{"formula": "monoclinic ZrO2", "measured": "refractive index = 2.13 (monoclinic, at 589 nm), size of the birefringence = 0.07 (baddeleyite, single crystal, at 589 nm); ZrO2 (phase not stated): electronic permittivity = 4.8 (from refractive index squared)", "xc": "r2SCAN shifted to the HSE06 gap", "refractive index at long wavelengths": 2.12, "electronic permittivity": 4.47, "refractive index at 589 nm": 2.16, "birefringence at long wavelengths": 0.081, "birefringence at 589 nm": 0.087, "Abbe number": 39}
{"formula": "Fr2CaBr4", "sg": "I4/mmm", "xc": "r2SCAN+rVV10 shifted to the HSE06 gap", "refractive index at long wavelengths": 1.71, "electronic permittivity": 2.91, "refractive index at 589 nm": 1.74, "birefringence at long wavelengths": 0.007, "birefringence at 589 nm": 0.007, "Abbe number": 36}